Computed values

Calculations on a Zn atom (bonded to 5 O; 3.70 Å from the defect) at interstitial H (charge +1; as a hydroxyl; nearest metals Zn at 2.4 Å, Ga at 2.6 Å, Ga at 2.6 Å, In at 3.1 Å and Zn at 3.2 Å) in amorphous InGaZnO4 of low density (5.53 g/cm³) with HSE06 on r2SCAN geometries (remark: such values missed their lab check; a learned potential made the glass) yield a zinc-67 quadrupolar coupling C_Q of -21.5 MHz.